Simulation summary

* Y2FeSbO7 (space group Imma), (010) surface: r2SCAN+U adsorption energy of NH3 on a metal or metalloid ion -1.09 eV
* polar orthorhombic hafnium(IV) oxide (space group #29), (2 1 0) face: r2SCAN adsorption energy of NH3 on a metal or metalloid ion -1.61 eV
* ScSb5O14 (space group #2), (1 1 1) face, on: cation: r2SCAN (remark: with the NH3 split) adsorption energy of NH3 on a metal or metalloid ion -2.82 eV
* MnGeO4 (space group #65), (0 1 0) face, on: cation: r2SCAN adsorption energy of NH3 on a metal or metalloid ion -1.43 eV
* mercury(II) chromate (space group #31), (0 1 0) face: r2SCAN+U adsorption energy of NH3 on a metal or metalloid ion -0.56 eV
* SrTa2O6 (space group P4/mmm), (001) surface, on: cation: r2SCAN adsorption energy of NH3 on a metal or metalloid ion -1.97 eV
* Ca2GaSb(BO3)4 (space group #2), (2 2 1) face, on: cation: r2SCAN adsorption energy of NH3 on a metal or metalloid ion -1.83 eV
* Cu2O (space group Pn-3m), (111) surface, on: cation: r2SCAN adsorption energy of NH3 on a metal or metalloid ion -1.47 eV